DFT results

Ge4Si (C2/m, #12), neutral hydrogen interstitial defect, supercell of 30 atoms by LDA → largest displacement of a host atom 0.453 angstrom
Ge3SeS5 (C2, #5) by PBE → electron band mass 0.40 m₀